DFT results

PBEsol run on monoclinic NNbTa (space group #8), +1.5% isotropic strain within the (001) plane finished: V/N = 13.4 Å^3/atom